DFT results

Compound; Space group; Case; Functional; Strain along the (0001) plane normal [%]
nevskite (BiSe); P-3m1, no. 164; (0001) plane strained biaxially by +1%; PBE+D3(BJ); -1.181